When trigonal SrLaPd2P2 [No. 164] is calculated with hybrid DFT (HSE06), the formation energy per atom is -1.35 eV per atom.
We ran PET-MAD-S 1.6 (machine-learned potential) on hexagonal BaGeP [No. 187] and found that its formation energy per atom is -0.69 eV per atom.
When rhombohedral SrAu2Ga [No. 166] is calculated with vdW-DF2 (remark: doubtful: it relaxed to a cell whose proportions differ from the given one's by over 8%), the formation energy per atom is -0.70 eV per atom.
When Y2SnS4 [C2/m] is calculated with hybrid DFT (HSE06), the formation energy per atom is -1.74 eV per atom.
When monoclinic K4Pd2S5O [No. 8] is calculated with BLYP (remark: doubtful: it includes the strain energy of another functional's geometry), the formation energy per atom is -0.72 eV per atom.
When trigonal BaIrSiO6 [No. 149] is calculated with LAK (remark: doubtful: it includes the strain energy of another functional's geometry), the formation energy per atom is -2.10 eV per atom.
When hexagonal TaTi2C [No. 194] is calculated with DFT-PBEsol, the formation energy per atom is -0.45 eV per atom.
We ran MACE-MPA-0 (machine-learned potential) on hexagonal HfCoP [No. 189] and found that its formation energy per atom is -1.05 eV per atom.